We ran r2SCAN on osmium diffusing by the vacancy mechanism in Ru1 Si1 (space group Pm3̄m, no. 221) (Ru-site substitutional–vacancy pair, vacancy also on the Ru site) and found that its Bader charge of Os (at the transition state) is -1.32 e, its magnetic moment of Os (at the transition state) is 0 μB, its relaxation volume (at the transition state) is 3.6 Å³ and its shortest Os-Si distance (at the transition state) is 2.32 Å.